formula; system; method; remark; result
Si dangling bond (backed by one Ge, one O and one Si) with added CH3 near the interface of HfO2/SiO2 on Si0.75Ge0.25(001) strained to Si; Si0.75Ge0.25 side, 0.6 Å from interface 1, i.e. the upper (001) face of Si0.75Ge0.25 meeting SiO2; HISS; "one site in one model; the site was built around H, so may be tight; a lower structure may be missing; not checked against measurements"; "binding energy with respect to a gas-phase CH3 radical, positive when bound, with charge q = 0 before and after 2.76 eV; binding energy (positive if bound) relative to a free CH3 radical (Fermi level at the VBM of Si0.75Ge0.25) 2.42 eV; binding energy (positive if bound) relative to a free CH3 radical (Fermi level at mid-gap of Si0.75Ge0.25) 2.76 eV; binding energy (positive if bound) relative to a free CH3 radical (Fermi level at the CBM of Si0.75Ge0.25) 2.76 eV"
O dangling bond (backed by one Si) with added CH3 near the interface of SiO2 on Si(001); 4.0 Å into the a-SiO2 from interface 1; r2SCAN; "one site in one model; the site was built around H, so may be tight; a lower structure may be missing; not checked against measurements"; "binding energy (positive if bound) relative to a free CH3 radical (Fermi level at the VBM of Si) 2.73 eV; binding energy (positive if bound) relative to a free CH3 radical (Fermi level at mid-gap of Si) 2.35 eV; binding energy (positive if bound) relative to a free CH3 radical (Fermi level at the CBM of Si) 1.97 eV"